Calculated properties

formula & space group & method & bulk modulus [GPa] \\
\hline
Sr3InAlO6 & R-3c & r2SCAN & 123 \\
Ba2GaBiO & P21/m & r2SCAN+rVV10 & 36 \\